Simulation summary

- CV$_6$Zn$_2$ (I4/mmm, #139): PBEsol (remark: doubtful) bulk resistivity at room temperature 76 uOhm cm
- MoP$_4$TaW$_2$ (C2, #5): revTPSS calculated band gap 0.0 eV
- Ag$_3$Al$_2$La (Cmmm, #65): PBEsol heat of formation -0.4 eV/atom
- CaO$_8$SnSrTi$_2$ (Cm, #8): LDA (remark: doubtful) harmonic average of the effective mass of holes over crystal directions 2.631 m_0
- Si$_2$TiW (P4mm, #99): PET-OMAD-S (machine-learned potential) (remark: without LO-TO splitting) ω$_{max}$(Γ) 413 1/cm
- MoO$_{12}$Y$_6$ (R-3, #148), under uniaxial strain of -3% in the [11-20] direction: HSE06 calculated direct gap E$_g$,dir 3.714 eV
- CaO$_6$SrZr$_2$ (Imm2, #44): HSE06 density 5.024 g/cm3, mean nearest-neighbour distance 2.149 Å, a-axis length 5.788 Å, unit-cell parameter b 8.079 Å, unit cell dimension c 5.742 Å, avg. NN distance at the Zr site (6 neighbors) 2.091 Å
- RbSeTl (R3m, #160): LDA frequency of the lowest Γ-point optical mode (negative values denote imaginary frequencies) 70.13 1/cm
- InSnO2 (R-3m): SevenNet-0 (machine-learned potential) G$_{Hill}$ 30.66 GPa, Young's modulus (Voigt–Reuss–Hill average) 83.62 GPa, C11 153.3 GPa, C12 79.08 GPa, C13 60.43 GPa, C33 218.4 GPa
- AlBa$_2$NbO$_6$ (Fm-3m, #225), under 6 GPa: r2SCAN average volume per atom 12 Å3/atom
- C$_5$Si$_4$Ti (I-4, #82), +1.2% equibiaxial strain in (001): r2SCAN frequency of the lowest Γ-point optical mode (negative values denote imaginary frequencies) 297.1 1/cm, mean clamped-ion dielectric constant 8.853, directionally averaged long-wavelength refractive index 2.975, birefringence (n$_e$ − n$_o$) -0.021
- Lu$_2$O$_2$Pt (I4/mmm, #139): WC heat of formation -2.7 eV/atom
- WMoS4 (P-6m2): GFN1-xTB (tight binding) (remark: doubtful: it relaxed to a cell whose proportions differ from the given one's by over 8%) frequency of the lowest Γ-point optical mode (negative values denote imaginary frequencies) 22.72 1/cm
- CNVZr (P4/nmm, #129): MACE-MPA-0 (machine-learned potential) bulk modulus K 261 GPa
- HfNb$_4$ (R-3m, #166): BLYP near-Fermi-level density of states (DOS, window half-width ≈ 0.2 eV) 1.563 states/eV per atom
- AgCaClS (R3m, #160): rVV10 (remark: doubtful) harmonic average of the effective mass of holes over crystal directions 0.974 m_0